Compound; Symmetry; Method; Result
BaCu2As4; Fddd; r2SCAN meta-GGA; "Ba 5p electron count per atom (filled states) 6.0; normalized first moment of the occupied Ba 5p projected density of states about EF -14.03 eV; Cu 3d electron count per atom (filled states) 9.7; normalized first moment of the occupied Cu 3d projected density of states about EF -3.23 eV; As 4s electron count per atom (filled states) 1.7; normalized first moment of the occupied As 4s projected density of states about EF -11.35 eV"
CuAu2Zn; P4/mmm; r2SCAN meta-GGA; "unscreened Drude plasma energy 8.54 eV; minimum principal-axis bare plasma energy ħω_p,min 7.94 eV; quasi-static Q_LSPR (−ε1/ε2) at 633 nm 2.6; solar-weighted absorptance of an optically thick sample 20 %; T_lum (film thickness 10 nm) 46 %; spectral width of the indefinite-permittivity range 0.00 eV"
Hf₂Co₂Sn; P4/mbm, no. 127; r2SCAN meta-GGA; "Sn 5p electron count per atom (filled states) 3.0; normalized first moment of the occupied Sn 5p projected density of states about EF -3.69 eV"
Na₆(AsF₆)F₆; P-1, no. 2; r2SCAN meta-GGA; mean atomic volume 13.4 Å³ per atom
GaSbS; Cmc2₁, no. 36; r²SCAN+rVV10; "wavelength of the dip in reflectivity 400 nm; reflectivity at the bottom of the spectral dip 23 %"
CaPb₂As₂; R-3m, no. 166; r²SCAN+rVV10; "nearest-neighbour bond length d(Pb–As) 2.84 Å; nearest-neighbour bond length d(Ca–As) 3.01 Å"
TiV5Ru6; Immm; r2SCAN meta-GGA; mean atomic volume 13.6 Å³ per atom
BaSrIn2Ge2; P-3m1; r2SCAN meta-GGA; "bare plasma frequency ωpl 3.36 eV; root mean square (RMS) electron velocity on the Fermi surface 5.84 ×10⁵ m/s; λ × ρ0 26.1 ×10⁻¹⁶ Ω m²; minimum plasma energy ħω_p 3.32 eV; largest principal plasma frequency 3.38 eV; figure of merit ρλ along the optimal transport axis 25.8 ×10⁻¹⁶ Ω m²"
SrHfS₃; C2/m, no. 12; r²SCAN+rVV10; calculated VBM–CBM gap 1.51 eV
Li₂Cr₂O₇·2H₂O; C2/c, no. 15; r2SCAN meta-GGA; "elastic modulus c11 63.0 GPa; elastic modulus c12 27.1 GPa; elastic modulus c13 11.5 GPa; elastic modulus c22 67.2 GPa; elastic modulus c23 17.1 GPa; elastic modulus c33 46.3 GPa"
FeNb2O6; Pbcn; r²SCAN+U; average spin moment per Fe atom including induced moments 4 μB
Zr₅AuBi₃; P6₃/mcm, no. 193; r2SCAN meta-GGA; "unscreened Drude plasma energy 2.71 eV; minimum principal-axis bare plasma energy ħω_p,min 2.14 eV; lowest plasmon frequency 16.16 eV; solar-weighted absorptance of an optically thick sample 46 %; T_lum (film thickness 10 nm) 28 %; spectral width of the indefinite-permittivity range 0.00 eV"
Ca₂CuGe₃; P6/mmm, no. 191; r2SCAN meta-GGA; "lightness (L*) 72; redness (a*) -3; b* value -7; CIE 1976 a,b chroma 7"
La₄ZnGa₃; I4/mmm, no. 139; r2SCAN meta-GGA; "shear modulus G 27.5 GPa; Young modulus 70.5 GPa; Poisson ratio 0.28; crystal density 6.42 g/cc; bulk modulus 54.0 GPa; universal anisotropic index 0.86"
Ba3Rh2WO9; P63/mmc; r2SCAN meta-GGA; "electron DOS effective mass 5.8 m0; conduction band effective density of states Nc at room temperature 3.5e+20 cm⁻³; energy distance from the lowest conduction band to the next 0.00 eV; effective mass of holes 3.4 m0; density-of-states mass md* for holes 6.6 m0; effective density of states at the valence band edge at room temperature 4.2e+20 cm⁻³"
La2Pd9Al16; Immm; r2SCAN meta-GGA; "mean Bader charge on lanthanum atoms 1.49 e; mean Bader charge on palladium atoms -2.98 e; mean Bader charge on aluminum atoms 1.49 e"